First-principles data

Task: estimate the r2SCAN-D4//ωB97X-D3(BJ) result for the gas-phase dissociative electron attachment e⁻ + Ti(NHtBu)(OMe)3 → Ti(OMe)3 + NHtBu⁻ (remark: not checked against measurements).
Answer: thermochemical threshold E_th(0 K) 2.69 eV

Q: What does DFT (r2SCAN) give for a Ga atom (neighbours O at 1.85, 1.90 and 1.92 Å; nearest metal Zn at 2.87 Å; 1.64 Å from the defect) with the most spin in its sphere at an O vacancy (charge +1; the missing O was bonded to 1 Ga and 2 Zn; nearest metals Ga at 1.6 Å, Zn at 1.9 Å, Zn at 2.1 Å, Ga at 2.9 Å and Zn at 3.4 Å) in amorphous Ga-Zn oxide (Ga:Zn = 1:2) (remark: a learned potential made the glass; this form is never the stable one in HSE06)?
A: The s-projected atomic spin population (PAW sphere) is 0.127 electrons, the p spin population ρ_p inside the atom's PAW sphere is 0.120 electrons and the on-site d spin population (PAW sphere) is 0.004 electrons.

Q: What does r2SCAN+rVV10 on rescaled r2SCAN geometries give for Cl trapped at a vacancy of B in NbB2 [P6/mmm, #191] (Cl with 1 neighboring B, incl. vacancy formation, μ_Cl from HCl with H2 released, μ_B from pure B) (remark: not checked against measurements; the real crystal is probably full of vacancies, unlike this ideal one)?
A: The E_sol (no ZPE) is 8.94 eV and the solution energy with zero-point vibrational energy (ZPVE) evaluated at the r2SCAN level is 8.95 eV.

Q: What does hybrid DFT (HSE06) give for fluorine on the oxygen site adjacent to germanium on the aluminum site in alpha-Al2O3 [R-3c, #167] (charge -1, spin 1/2, about C1 symmetry, nucleus: O with 4 Al at 1.88 to 1.96 Å, 2.91 Å from the atom with the most spin) (remark: this charge is never the stable one)?
A: The isotropic hyperfine parameter a for ¹⁷O is -55.5 MHz, the anisotropic ¹⁷O hyperfine coupling constant b (A∥ = a + 2b) is -5.36 MHz, the ¹⁷O NQCC is 2.65 MHz, the η_Q is 0.21, the spin density integrated over the atom's Voronoi cell is 0.054 electrons and the s-projected spin magnetization within the atom's PAW sphere is 0.006 electrons.

Q: What does PBEsol on HSE06 geometries give for F on N's site next to In on Ga's site in wurtzite GaN [P63mc] (charge +1, spin 1/2, about Cs symmetry) (remark: this charge is never the stable one)?
A: The combined contribution of all fluorine atoms to the net spin magnetisation is 0.13 electrons, the combined contribution of all gallium atoms to the net spin magnetisation is 0.18 electrons, the combined contribution of all indium atoms to the net spin magnetisation is 0.27 electrons and the combined contribution of all nitrogen atoms to the net spin magnetisation is 0.42 electrons.

Task: estimate the DFT (r2SCAN) result for O-deficient site (V_O) with 2 H added, close to the a-HfO2/a-SiO2 interface (d_int = 5.5 Å (in a-SiO2, from interface #1)) (remark: one site in one model; shallow levels aren't counted; the passivant doesn't stay bonded at the defect; its depth differs with its charge).
Answer: lowest-formation-energy charge state with the Fermi level at the valence band edge of amorphous HfO2 2 e and stable charge state at the CBM of amorphous HfO2 0.00 e

Task: estimate the r2SCAN+rVV10 with HSE06 band edges + a hydrogenic model with r2SCAN's band mass result for Cl on S's site in galena (PbS) [Fm-3m] (in the growth that favours it most, with chemical potentials relative to the elements of -2.19 eV for Cl and -1.34 eV for S) (remark: not checked against measurements).
Answer: formation energy in the 0 charge state with the Fermi level at the valence band maximum 0.40 eV

Task: estimate the LAK on r2SCAN geometries result for an O atom (bonded to 3 In; 2.24 Å from the defect) at an O vacancy (charge +2; the missing O was bonded to 3 In; nearest metals In at 2.5 Å, In at 2.6 Å, In at 2.6 Å, In at 3.4 Å and In at 3.4 Å) in a-In-Zn-O (cation ratio In:Zn = 5:1) (remark: such values missed their lab check; a learned potential made the glass; the sign means little, as η is near 1).
Answer: oxygen-17 quadrupolar coupling C_Q -2.37 MHz

Task: estimate the r2SCAN + transition-state theory with a kT/h prefactor result for an O vacancy near an interface of the HfO2/SiO2/Si(110) stack (0.1 Å into the amorphous HfO2 from interface 2, the first interface of SiO2 with HfO2, total charge +1, reaction: H in the O vacancy → the vacancy + H on a nearby anion) (remark: one path at one site in one model; an end point may not be fully relaxed; the path dips below its end; not checked against measurements).
Answer: zero-point-corrected log10 of the reverse reaction rate in s⁻¹ at 125 °C 1.6 and zero-point-corrected log10 of the reverse reaction rate in s⁻¹ at 400 °C 6.4

Q: What does PBEsol on r2SCAN geometries give for osmium on the iridium site in IrO2 [P4_2/mnm, #136] (chemical potentials bounded by the elemental phases or spontaneous vacancy formation, competing compounds not considered) (remark: not checked against measurements)?
A: The dissolution energy of Os from bulk Os (Ir-rich) is -0.50 eV and the dissolution energy of Os from bulk Os (O-rich) is -3.16 eV.

Task: estimate the r2SCAN+rVV10 result for the reaction Hf(NMe2)3* + F* + Ga(NMe2)3(g) → Hf(NMe2)4* + GaF(NMe2)2(g) at a top Hf atom (originally bonded to 6 F; already out on the surface, 6.3 Å from its lattice site) on fluorinated (-111) surface of monoclinic HfO2 with 18.3 F atoms per nm² (reconstructed surface, 1.31 nm² cell) (remark: not checked against measurements; includes a rearrangement of the surface; the surface has many rebuilt forms, and lower ones may exist; the surface is metastable, as it has a lower form).
Answer: ΔE_uptake of the ligand 0.00 eV

Q: What does r2SCAN-D4/SMD//B3LYP-D4 with no outer waters give for the aqueous conversion of [In(C3H7NO2)(OH)(H2O)4]²⁺ (octahedral, singlet, ligand bound by 1 carboxyl O, protonated at amine N) to [In(C3H7NO2)(OH)(H2O)5]²⁺ (pentagonal bipyramidal, singlet, ligand bound by 1 carboxyl O, protonated at amine N) (balanced by liquid water; ligand, in any protonation state: L-alaninate) (remark: not checked against measurements)?
A: The ΔG° at 25 °C is 19.7 kJ mol⁻¹.